TlAlBr4 (P2/c, No. 13) / r2SCAN+rVV10 / electrons per atom (filled shells, Tl 6s): 2.0 / band centre from the valence band top (filled shells, Tl 6s): -2.98 eV / electrons per atom (filled shells, Tl 6p): 0.7 / electrons per atom (filled shells, Al 3p): 1.6 / electrons per atom (filled shells, Br 4p): 5.4 / band centre from the valence band top (filled shells, Br 4p): -1.49 eV
ordered Mg0.5Zn0.5V2O5 (Amm2, No. 38) / r2SCAN+U / electrons per atom (filled shells, Zn 3d): 9.9 / band centre from the valence band top (filled shells, Zn 3d): -5.78 eV / electrons per atom (filled shells, V 3d): 3.0 / band centre from the valence band top (filled shells, V 3d): -3.61 eV / electrons per atom (filled shells, O 2p): 5.0 / band centre from the valence band top (filled shells, O 2p): -4.14 eV
La5Ru2Au (I4/mcm, No. 140) / DFT-r2SCAN / electrons per atom (filled shells, Au 5d): 9.6 / band centre from the Fermi level (filled shells, Au 5d): -4.72 eV
Mn (Im-3m, No. 229) / DFT-r2SCAN / electrons per atom (filled shells, Mn 3d): 5.6 / band centre from the Fermi level (filled shells, Mn 3d): -3.59 eV